{"compound": "ThAuLiTe3", "space_group": "Cmcm", "method": "HSE06", "calculated min. direct gap [eV]": 0.98, "calculated electronic band gap E_g with SOC included [eV]": 0.87, "calculated minimum direct band gap with spin-orbit coupling [eV]": 0.87}
{"compound": "Rb2LiLaB2O6", "space_group": "P21/c", "method": "HSE06", "calculated min. direct gap [eV]": 5.82, "calculated electronic band gap E_g with SOC included [eV]": 5.82}
{"compound": "SrTe3O8", "space_group": "C2/c", "method": "HSE06", "calculated min. direct gap [eV]": 3.91, "calculated electronic band gap E_g with SOC included [eV]": 3.83, "calculated minimum direct band gap with spin-orbit coupling [eV]": 3.87}
{"compound": "Cs3PO3F2", "space_group": "Fmm2", "method": "HSE06", "calculated min. direct gap [eV]": 6.27, "calculated electronic band gap E_g with SOC included [eV]": 6.27}